Within HSE06, a pair made of Si at the Ga position and a missing O atom (SiGa–VO) in ZnGaInO4 (P2/m, #10) (cations ordered, energetically most favourable configuration at each charge) (remark: not checked against measurements) is found to have a formation energy relative to the unstrained crystal at -1.5% hydrostatic volume strain, charge +1, Fermi energy at the valence band edge of -126 meV, a formation energy relative to the unstrained crystal at +1.5% hydrostatic volume strain, charge +1, Fermi energy at the valence band edge of 109 meV, a formation enthalpy change of the defect in charge state +1 with -2% equibiaxial strain in the (001) plane, Fermi energy at the valence-band edge of -555 meV, a formation enthalpy change of the defect in charge state +1 with +2% equibiaxial strain in the (001) plane, Fermi energy at the valence-band edge of 417 meV, a strain-induced shift in formation energy for charge state q = +1 with EF at the valence band maximum, uniaxial stress along [100], ε = -1% of -67 meV and a strain-induced shift in formation energy for charge state q = +1 with EF at the valence band maximum, uniaxial stress along [100], ε = +1% of 61 meV.

Within r2SCAN molecular dynamics, one impact of a neutral 15 eV Ar atom on amorphous SiO2 with 1.4 free OH groups per nm² (incident along the normal, aimed at a point 0.1 Å from the highest Si atom, on a line that passes 1.28 Å from O at the top and 1.96 Å from H 0.1 Å above the top, slab at 0 K, depths below the host's highest atom, negative above it) (remark: one trajectory, not a mean; a learned potential made the glass) is found to have a lattice kinetic energy of the slab at time 64.3 fs of 6.50 eV, a lattice kinetic energy of the slab at time 82.3 fs of 6.11 eV, a lattice kinetic energy of the slab at time 100.3 fs of 5.40 eV, a lattice kinetic energy of the slab at time 118.3 fs of 6.12 eV and a lattice kinetic energy of the slab at time 158.8 fs of 4.60 eV.

Within r2SCAN on r2SCAN+rVV10 geometries, a surface Ru atom (bonded to H and 9 Ru; 0.1 Å below the adsorbate-free surface's top heavy atom) beside the adsorbed product of the step Ta(NMe2)5 → Ta(NMe2)4* + NMe2* on bare (0001)-oriented ruthenium surface (surface coverage 0.99 nm⁻²) (remark: the product may have lower forms) is found to have a ground-state Bader charge of Ru of 0.00 e and a final-state Bader charge of Ru, including the core-hole charge of -0.28 e.

An N atom (in C6H16HfN2; bonded to 2 C and Hf, and to Hf of the surface) of the adsorbed product of the step O-H* + O-Hf(NEtMe)3* → (O)2Hf(NEtMe)2* + HNEtMe (earlier: Hf(NEtMe)4 binds at O-H and loses NEtMe as HNEtMe) on OH-terminated m-HfO2(-111) (terminal OH: 2.3 nm⁻², bridging OH: 2.3 nm⁻²) (surface coverage 0.76 nm⁻²) was studied in PBEsol ΔSCF on r2SCAN+rVV10 geometries (remark: not checked against measurements; the product may have lower forms), where its EB(N 1s) − EB(N 1s of N bonded to 2 C and one Hf in gaseous TEMAH) equals -0.26 eV.